rev-vdW-DF2 run on solid Yb(C2H12B2N)2(thf)2 (C2H12B2N has SMILES [BH3-][N+]([BH3-])(C)C), molecular crystal, space group P21/c, 4 formula units per primitive cell (remark: the crystal's bond lengths may be wrong, to judge by measurements) finished: mean Yb–O bond distance = 2.300 Å, mean Yb–B bond distance = 2.771 Å, shortest non-bonded B...H distance between molecules = 2.81 Å, smallest intermolecular H–H separation = 2.12 Å, shortest non-bonded C...H distance between molecules = 2.92 Å